First-principles data

Calculations on an ultrathin sheet of GaSb (2L, parallel, top-layer Sb over bottom-layer Ga) with r2SCAN meta-GGA yield a work function of 4.4 eV.
With PBE+D3(BJ), we obtain for an ultrathin sheet of SbGaSe₂Te (parallel bilayer, Se-on-Se stacking) (remark: doubtful) a work function of 4.2 eV.
Calculations on a sheet of GeBiSbTe4 (two layers, turned 180°, Te over a deeper Te) with rev-vdW-DF2 (remark: doubtful) yield a work function of 5.4 eV.
With PBE+D3(BJ), we obtain for an ultrathin sheet of Pt₂STe (2L, parallel, top-layer S over bottom-layer Te) (remark: doubtful) a work function of 4.6 eV.
Calculations on a sheet of Cd2PCl (two layers, parallel, Cd over a hollow) with PBE+D3 (remark: doubtful) yield a work function of 4.6 eV.
Calculations on an ultrathin sheet of NbS₂ with PBE+D3(BJ) yield a work function of 5.3 eV.
Calculations on an ultrathin sheet of ZrSeTe (2L, parallel, top-layer Se over bottom-layer Zr) with LDA+SOC (remark: doubtful) yield a work function of 5.2 eV.
Calculations on an ultrathin sheet of B₂S₂Te with PBE+D3(BJ) yield a work function of 3.6 eV.
Calculations on an ultrathin sheet of HfSTe with DFT-LDA (remark: doubtful) yield a work function of 5.0 eV.
Calculations on an ultrathin sheet of ScBiSe₂Te (2L, θ = 180°, Te aligned over a subsurface Se atom) with PBE+D3(BJ) yield a work function of 6.2 eV.
With DFT (PBE), we obtain for a sheet of TaS2 (two layers, parallel, S over Ta) a work function of 5.9 eV.
With DFT-LDA, we obtain for an ultrathin sheet of C (remark: doubtful) a work function of 4.5 eV.
With rev-vdW-DF2, we obtain for an ultrathin sheet of GeSb₂S₄ (180°-twisted bilayer, S-on-Ge stacking) (remark: doubtful) a work function of 6.2 eV.
Calculations on an ultrathin sheet of Cr₂S₂Se (parallel bilayer, S-on-S stacking) with DFT-LDA yield a work function of 5.2 eV.
With PBE+D3(BJ), we obtain for an ultrathin sheet of VSSe (bilayer, one layer rotated by 180°, Se directly above Se) (remark: doubtful) a work function of 5.5 eV.
With rev-vdW-DF2, we obtain for an ultrathin sheet of CoTe₂ (parallel bilayer, Te-on-Te stacking) a work function of 5.1 eV.